compound & space group & system & functional & remark & result \\
\hline
RbSrRhF6 & F-43m, #216 & - & MN15-L & doubtful & hole effective mass mh* harmonically averaged over directions 5.778 m_0 \\
GaNBr & C2/m, #12 & - & rVV10 & - & hole effective mass mh* harmonically averaged over directions 0.576 m_0 \\
LiAg2SbSe4 & P-42m, #111 & - & DFT-PBEsol & - & hole effective mass mh* harmonically averaged over directions 0.837 m_0; polycrystalline shear modulus in the Voigt-Reuss-Hill approximation 4.12 GPa; isotropic Young's modulus in the Voigt–Reuss–Hill (VRH) scheme 10.87 GPa; single-crystal elastic constant C11 16.51 GPa; single-crystal elastic constant C12 10.41 GPa \\
Mg6S5Se & C2/m, #12 & - & DFT (r2SCAN) & - & hole effective mass mh* harmonically averaged over directions 0.510 m_0; polycrystalline shear modulus in the Voigt-Reuss-Hill approximation 55.79 GPa; isotropic Young's modulus in the Voigt–Reuss–Hill (VRH) scheme 135.2 GPa; ν (Hill average) 0.212; longitudinal wave velocity of the polycrystalline aggregate 7.175 km s⁻¹ \\
MgCdGe2O4 & Pmm2, #25 & - & r²SCAN+rVV10 & - & hole effective mass mh* harmonically averaged over directions 1.002 m_0; median energy of optical excitations 3.501 eV \\
Na2InBiCl6 & R3, #146 & constrained to the Na2InBiBr6 lattice & DFT-PBEsol & - & hole effective mass mh* harmonically averaged over directions 0.781 m_0 \\
CO2-III & - & at a pressure of 6 GPa & r²SCAN+D3(BJ) & - & hole effective mass mh* harmonically averaged over directions 2.016 m_0 \\
C10H12N4O5Se & P1 & - & HISS & doubtful & hole effective mass mh* harmonically averaged over directions 5.525 m_0 \\
Tl2PdF3I & Amm2 & - & DFT-PBEsol & doubtful & hole effective mass mh* harmonically averaged over directions 1.008 m_0 \\
LaPS & Pnma, #62 & under uniaxial strain of +3% in the [100] direction, other dimensions fixed & DFT-PBEsol & doubtful: the gap is so narrow that the bands may be inverted & hole effective mass mh* harmonically averaged over directions 1.849 m_0 \\
Cs8SeSTe2 & P2/m, #10 & constrained to the Rb8SeSTe2 lattice & hybrid DFT (HSE06) & doubtful & hole effective mass mh* harmonically averaged over directions 1.799 m_0 \\
RhC6N6H3 & P-31m, #162 & (0001) plane strained biaxially by +2.4%, remaining dimensions unchanged & DFT-PBEsol & - & hole effective mass mh* harmonically averaged over directions 3.316 m_0; E_strain 4.605 meV per atom; mean in-plane stress (negative in compression) 2.489 GPa \\
CsRbMg2Bi2 & P4mm, #99 & - & mBEEF & - & hole effective mass mh* harmonically averaged over directions 0.408 m_0 \\
alpha-Na2UO4 & - & strained +4.5% in shear between [010] and [100] & DFT-PBEsol & - & hole effective mass mh* harmonically averaged over directions 3.479 m_0; E_strain 2.409 meV per atom; τ 1.237 GPa \\
MgAlInSiO6 & R3, #146 & - & DFT-PBEsol & - & hole effective mass mh* harmonically averaged over directions 2.035 m_0 \\
Al3GaBP5 & Cm, #8 & uniaxial strain ε = +2% along [001] & DFT-PBEsol & - & hole effective mass mh* harmonically averaged over directions 0.295 m_0; E_strain 2.531 meV per atom; tension-positive uniaxial stress 2.267 GPa \\
ZnIn2SnO6 & R3, #146 & - & DFT (LDA) & - & hole effective mass mh* harmonically averaged over directions 1.922 m_0 \\
KAgO2 & C2/m & - & MGGAC & - & hole effective mass mh* harmonically averaged over directions 1.819 m_0 \\
Mg2AlSbN4 & Pmn21 & - & DFT (r2SCAN) & - & hole effective mass mh* harmonically averaged over directions 1.431 m_0 \\
NaHS & Cmme, #67 & - & r²SCAN+D3(BJ) & doubtful & hole effective mass mh* harmonically averaged over directions 1.380 m_0 \\
PSeF3 & Pmn21, #31 & at a pressure of 8 GPa & r²SCAN+D3(BJ) & - & hole effective mass mh* harmonically averaged over directions 1.034 m_0 \\
B5PAs3Sb & R3m & - & DFT-PBEsol & - & hole effective mass mh* harmonically averaged over directions 0.291 m_0; polycrystalline shear modulus in the Voigt-Reuss-Hill approximation 119.1 GPa; isotropic Young's modulus in the Voigt–Reuss–Hill (VRH) scheme 276.4 GPa; single-crystal elastic constant C11 303.9 GPa; single-crystal elastic constant C12 55.89 GPa \\
ScLiHfSe4 & Imma & - & DFT-PBEsol & - & hole effective mass mh* harmonically averaged over directions 0.318 m_0 \\
Sc2CF2 & P-3m1, #164 & - & LDA+SOC & doubtful & hole effective mass mh* harmonically averaged over directions 1.041 m_0 \\